We ran DFT (PBEsol) on Zn4S3Te [Cm] (-3% biaxial strain in the (001) plane) (remark: doubtful) and found that its hole eff. mass (directional harmonic avg.) is 0.320 m_e.

We ran DFT (PBE) on magnesium cadmium oxide (Mg$_{3}$CdO$_{4}$) [#221] (-1% biaxial strain in the (111) plane) (remark: doubtful) and found that its hole eff. mass (directional harmonic avg.) is 0.730 m_e.

When strontium hafnium titanium oxide (Sr$_{2}$HfTiO$_{6}$) [#38] (+1.5% biaxial strain in the (001) plane) is calculated with DFT (r2SCAN) (remark: doubtful), the hole eff. mass (directional harmonic avg.) is 1.360 m_e.

We ran DFT (r2SCAN) on ZrTiSrBaO$_{6}$ [#47] (remark: doubtful) and found that its hole eff. mass (directional harmonic avg.) is 1.353 m_e.

We ran DFT (PBEsol) on BaSrZr2O6 [Fm-3m] (remark: doubtful) and found that its hole eff. mass (directional harmonic avg.) is 1.224 m_e.

We ran vdW-DF-C09 on AlB$_{3}$N$_{4}$ [#25] (at 1.5 GPa) (remark: doubtful) and found that its hole eff. mass (directional harmonic avg.) is 1.171 m_e.

We ran DFT (PBEsol) on zirconium titanium oxide (ZrTiO$_{4}$) [#8] (remark: doubtful) and found that its hole eff. mass (directional harmonic avg.) is 4.830 m_e.

When indium scandium aluminum nitride (InScAl$_{2}$N$_{4}$) [#6] (on the lattice of InGaAl2N4) is calculated with DFT (PBE) (remark: doubtful), the hole eff. mass (directional harmonic avg.) is 1.646 m_e.